Computed values

Formula; Symmetry; Case; Theory; Result
BeHgGe2As4; I-42m; -; DFT (PBEsol); average DOS within approximately ±0.2 eV of the Fermi level 0.074 states/eV per atom
IrPt4Al5; P4/mmm; -; vdW-DF3-opt1; average DOS within approximately ±0.2 eV of the Fermi level 0.362 states/eV per atom
WC-type molybdenum monocarbide; -; under biaxial strain of +1.5% in the (0001) plane; DFT (LDA); "average DOS within approximately ±0.2 eV of the Fermi level 0.216 states/eV per atom; Fermi velocity averaged over the Fermi surface 5.759 10⁵ m/s; E_strained − E_unstrained 10.92 meV/atom; mean in-plane stress σ∥ (positive = tensile) 11.72 GPa"
LaNi₂SiN; Cmcm, #63; -; revTPSS; average DOS within approximately ±0.2 eV of the Fermi level 0.546 states/eV per atom